[ωB97M-V//ωB97X-D3(BJ)] the gas-phase dissociative electron attachment e⁻ + ZnEt(NHtBu) → Zn(NHtBu)⁻ + C2H5 (remark: not checked against measurements): 0 K thermochemical threshold energy = 1.71 eV
[ωB97M-V//ωB97X-D3(BJ)] gas-phase dissociative ionization e⁻ + Ir(iPr-amd)(CO) → Ir(iPr-amd)⁺ + CO + 2 e⁻, iPr-amd: N,N'-diisopropylacetamidinato (remark: not checked against measurements; far from the other functionals): 0 K thermochemical threshold energy = 8.82 eV
[PBE0-D3(BJ)//ωB97X-D3(BJ)] gas-phase dissociative electron attachment e⁻ + SiMe3(CH2tBu) → SiMe2(CH2tBu)⁻ + CH3 (remark: not checked against measurements): 0 K thermochemical threshold energy = 2.87 eV
[ωB97M-V//ωB97X-D3(BJ)] the gas-phase dissociative electron attachment e⁻ + CoOF → CoO + F⁻ (remark: not checked against measurements): 0 K thermochemical threshold energy = 1.58 eV
[ωB97M-V//ωB97X-D3(BJ)] electron-impact ion-pair formation from gas-phase BOBr giving Br⁺ and BO⁻ (remark: not checked against measurements): 0 K thermochemical threshold energy = 13.47 eV
[B2GP-PLYP-D3(BJ)//ωB97X-D3(BJ)] gas-phase dissociative ionization e⁻ + FeCpEt(CO) → FeEt(CO)⁺ (rearranged) + Cp + 2 e⁻ (remark: not checked against measurements; a ground state's spin is unsure): 0 K thermochemical threshold energy = 10.89 eV
[r²SCAN-D4//ωB97X-D3(BJ)] gas-phase dissociative attachment (e + CH3CCl3 → H + CCl3CH2⁻, anion made up of weakly associated fragments), parent molecule: 1,1,1-trichloroethane (remark: not checked against measurements): 0 K thermochemical threshold energy = 0.86 eV
[CCSD(T)//ωB97X-D3(BJ)] gas-phase dissociative electron attachment e⁻ + TaCl(OMe) → TaCl⁻ + OCH3 (remark: not checked against measurements; a ground state's spin is unsure): 0 K thermochemical threshold energy = 4.31 eV
[r²SCAN-D4//ωB97X-D3(BJ)] gas-phase dissociative electron attachment e⁻ + Sn(dmamp) → Sn + dmamp⁻, dmamp: 1-dimethylamino-2-methyl-2-propoxo (remark: not checked against measurements; an atom's spin-orbit lowering may be too small): 0 K thermochemical threshold energy = 1.82 eV
[PBE0-D3(BJ)//ωB97X-D3(BJ)] gas-phase electron-impact dissociative ionization e + Ni(CO)3(PH3) → Ni(CO)3⁺ + PH3 + 2e (remark: not checked against measurements; the double hybrid and the other functionals disagree): 0 K thermochemical threshold energy = 8.83 eV
[CCSD(T)//ωB97X-D3(BJ)] the gas-phase dissociative electron attachment e⁻ + AlMe2Br → AlMe2 + Br⁻ (remark: not checked against measurements): 0 K thermochemical threshold energy = 1.31 eV
[ωB97M-V//ωB97X-D3(BJ)] reaction HfFCl3(g) + e⁻ → HfFCl2⁺(g) + Cl⁻(g) + e⁻ (remark: not checked against measurements): 0 K thermochemical threshold energy = 9.53 eV